Computed values

Q: What does rev-vdW-DF2 give for K2TaNbO6 [P4/mmm] (at 2 GPa) (remark: doubtful)?
A: The harmonic mean of the directional hole effective masses is 1.536 m_e.

Task: estimate the PET-OMat-S (machine-learned potential) result for LiGa [Fd-3m] (remark: without LO-TO splitting).
Answer: top zone-centre optical mode 348 cm^-1

Q: What does PBEsol give for an ultrathin sheet of LiAlBr4 (at the lattice parameters of LiAlCl4)?
A: The ionisation energy is 6.16 eV.

Q: What does PBE give for trigonal YLuAl2O6 [P-3m1, no. 164] (biaxially strained by -0.8% in the (0001) plane)?
A: The volume is 11.6 Å3/atom.